beta-Ge₃N₄ by r2SCAN meta-GGA → computed min. direct gap 2.607 eV